compound, space group, theory, density of states within about 0.4 eV of the Fermi energy [states/eV per atom]
CoNi3Si8, "Pmmm, #47", DFT-PBEsol, 0.197